First-principles data

Crystal	Space group	System	Theory	Remark	Result
Ga2Co2Sc	I4/mmm, No. 139	-	PET-OMat-S (machine-learned potential)	-	bulk modulus K 118 GPa
BiIn4Ag2SbS4	C222, No. 21	-	HSE06	-	V/N 28.5 Å3/atom
Al2Cu2IrPt	Fmm2, No. 42	-	r2SCAN-L	-	formation energy from the elements -0.16 eV atom⁻¹
TiSi (titanium monosilicide)	Cmmm, No. 65	+1.5% axial strain along [001] at fixed cross-section	r²SCAN	without LO-TO splitting	highest phonon wavenumber at q = 0 (without LO–TO splitting) 350 cm⁻¹
Y4CuAg3Te8	P-4, No. 81	-	HSE06	-	calculated Eg 2.31 eV
GaNi2Y	P6_3/mmc, No. 194	-	optB88-vdW	-	D(E) averaged from about 0.2 eV below to about 0.2 eV above EF 0.558 states/eV per atom
NiIr7	I4/mmm	-	MACE-MPA-0 (machine-learned potential)	-	modulus of rigidity (Hill average) 189.8 GPa; polycrystalline Young's modulus (Hill) 489.7 GPa; elastic stiffness c11 601.3 GPa; elastic stiffness c12 292.8 GPa; elastic stiffness c13 280.7 GPa; elastic stiffness c33 588.3 GPa
Rh4YSi6	I-42m, No. 121	-	PBEsol	-	formation energy from the elements -0.76 eV atom⁻¹
RhTl2F6	Fm-3m, No. 225	-2% [110] uniaxial strain	PBEsol	-	V/N 16.7 Å3/atom
Pb5CoGd	P4/mmm, No. 123	biaxial ε∥ = +2%, (001) plane	PBEsol	-	relative change in the (001) interplanar spacing -1.821 %
CuSiO3	Pmma	-2.4% biaxial strain in the (001) plane, other dimensions held	r2SCAN+rVV10	not the ground state	maximum atom-resolved spin moment 0.693 μB
W2Zr3	I4/mmm, No. 139	+0.8% [001] uniaxial strain	HSE03	-	V/N 19.9 Å3/atom